First-principles data

We ran HSE06 (partly with r2SCAN force constants) + T-matrix and Boltzmann transport on substitutional Re on the Mg site (ReMg) in MgO (charge -1, no free-carrier scattering, 1e20 defects/cm³) (remark: the same calculation in r2SCAN missed its lab check on dopants that give free carriers) and found that its average inverse relaxation time for phonon-defect scattering at 2 THz (mass term only) is 10 ns⁻¹, its average inverse relaxation time for phonon-defect scattering at 3 THz (mass term only) is 430 ns⁻¹, its average inverse relaxation time for phonon-defect scattering at 4 THz (mass term only) is 200 ns⁻¹, its average inverse relaxation time for phonon-defect scattering at 6 THz (mass term only) is 47 ns⁻¹, its average inverse relaxation time for phonon-defect scattering at 8 THz (mass term only) is 27 ns⁻¹ and its average inverse relaxation time for phonon-defect scattering at 12 THz (mass term only) is 22 ns⁻¹.
When Br on Si's site in diamond cubic Si [Fd-3m] (charge +2, 1 unpaired electron, no free-carrier scattering, 1e20 defects/cm³) is calculated with r2SCAN + T-matrix and Boltzmann transport (remark: this method missed its lab check on dopants that give free carriers; leaves out scattering by the defect's spin or reorientation; rough, as an atom is too loosely held to be harmonic), the average inverse relaxation time for phonon-defect scattering at 1 THz (mass term only) is 0.099 ns⁻¹, the average inverse relaxation time for phonon-defect scattering at 1.5 THz (mass term only) is 0.61 ns⁻¹, the average inverse relaxation time for phonon-defect scattering at 2 THz (mass term only) is 2.7 ns⁻¹, the average inverse relaxation time for phonon-defect scattering at 3 THz (mass term only) is 60 ns⁻¹, the average inverse relaxation time for phonon-defect scattering at 4 THz (mass term only) is 89 ns⁻¹ and the average inverse relaxation time for phonon-defect scattering at 6 THz (mass term only) is 44 ns⁻¹.
When a K substitutional on Zn in wurtzite ZnO [P6_3mc] (-1 charge state, 1 × 10²⁰ defects per cm³, excluding phonon scattering by free carriers) is calculated with HSE06 (partly with r2SCAN force constants) + T-matrix and Boltzmann transport (remark: the same calculation in r2SCAN missed its lab check on dopants that give free carriers), the average inverse relaxation time for phonon-defect scattering at 1.5 THz (mass term only) is 0.12 ns⁻¹, the average inverse relaxation time for phonon-defect scattering at 2 THz (mass term only) is 0.40 ns⁻¹, the average inverse relaxation time for phonon-defect scattering at 3 THz (mass term only) is 3.7 ns⁻¹ and the average inverse relaxation time for phonon-defect scattering at 4 THz (mass term only) is 12 ns⁻¹.
We ran r2SCAN + T-matrix and Boltzmann transport on Li on Ga's site in ZnInGaO4 [R3m] (ordered model, charge -2, no free-carrier scattering, 1e20 defects/cm³) (remark: this method missed its lab check on dopants that give free carriers; the real, disordered material conducts heat much less well) and found that its average inverse relaxation time for phonon-defect scattering at 1.5 THz (mass term only) is 0.39 ns⁻¹ and its average inverse relaxation time for phonon-defect scattering at 4 THz (mass term only) is 3.8 ns⁻¹.